Simulation summary

Q: What does DFT (r2SCAN) give for Zr8In2C3N3 [P-3m1]?
A: The average interband contribution to Im(ε) in the 800–2500 nm range is 35.

Task: estimate the DFT (r2SCAN) result for WNiPt6 [I4/mmm].
Answer: average interband contribution to Im(ε) in the 800–2500 nm range 75

Q: What does DFT (r2SCAN) give for SrNb4O6 [P4/mmm]?
A: The average interband contribution to Im(ε) in the 800–2500 nm range is 7.7.

Task: estimate the DFT (r2SCAN) result for YbCo6Ge6 [P6/mmm].
Answer: average interband contribution to Im(ε) in the 800–2500 nm range 36

Task: estimate the DFT (r2SCAN) result for Fe3Rh4Si [I4/mmm].
Answer: average interband contribution to Im(ε) in the 800–2500 nm range 28

Q: What does DFT (r2SCAN) give for YRh2Au [P4/mmm]?
A: The average interband contribution to Im(ε) in the 800–2500 nm range is 28.

Task: estimate the r²SCAN+rVV10 result for Y5Ru2Te2 [Cmce].
Answer: average interband contribution to Im(ε) in the 800–2500 nm range 26

Task: estimate the DFT (r2SCAN) result for Y2NiRuAl [Imm2].
Answer: average interband contribution to Im(ε) in the 800–2500 nm range 34

Q: What does DFT (r2SCAN) give for Y3Pd2Al7 [R-3m]?
A: The average interband contribution to Im(ε) in the 800–2500 nm range is 28.

Task: estimate the DFT (r2SCAN) result for Y2WIr3 [P6_3/mmc].
Answer: average interband contribution to Im(ε) in the 800–2500 nm range 25

Q: What does DFT (r2SCAN) give for CaCoZnGa2 [P4/mmm]?
A: The average interband contribution to Im(ε) in the 800–2500 nm range is 11.

Q: What does DFT (r2SCAN) give for TiTa2Ru3 [P4/mmm]?
A: The average interband contribution to Im(ε) in the 800–2500 nm range is 28.

Q: What does r²SCAN+rVV10 give for Ba2SnBiSb [Pmmn]?
A: The average interband contribution to Im(ε) in the 800–2500 nm range is 18.

Q: What does DFT (r2SCAN) give for W2Ni6Ru [C2/m]?
A: The average interband contribution to Im(ε) in the 800–2500 nm range is 62.

Task: estimate the DFT (r2SCAN) result for W2RhPt [P4/mmm].
Answer: average interband contribution to Im(ε) in the 800–2500 nm range 33

Task: estimate the DFT (r2SCAN) result for ScZr2Ru [Immm].
Answer: average interband contribution to Im(ε) in the 800–2500 nm range 33

Task: estimate the r²SCAN+rVV10 result for BaAu2Sb2 [P4/nmm].
Answer: average interband contribution to Im(ε) in the 800–2500 nm range 21

Task: estimate the DFT (r2SCAN) result for Zr2CuSb [P2_1/m].
Answer: average interband contribution to Im(ε) in the 800–2500 nm range 22

Task: estimate the DFT (r2SCAN) result for Ba3Cu2 [P-3m1].
Answer: average interband contribution to Im(ε) in the 800–2500 nm range 25

Task: estimate the DFT (r2SCAN) result for hcp Hf [P63/mmc].
Answer: average interband contribution to Im(ε) in the 800–2500 nm range 29

Task: estimate the DFT (r2SCAN) result for Y3RhPt2Ga2Sn [Amm2].
Answer: average interband contribution to Im(ε) in the 800–2500 nm range 23

Q: What does DFT (r2SCAN) give for Pd3CuAs [P2_1/m]?
A: The average interband contribution to Im(ε) in the 800–2500 nm range is 43.

Q: What does DFT (r2SCAN) give for YScMg2 [Fm-3m]?
A: The average interband contribution to Im(ε) in the 800–2500 nm range is 21.

Q: What does DFT (r2SCAN) give for Hf2Sn [Pnma]?
A: The average interband contribution to Im(ε) in the 800–2500 nm range is 35.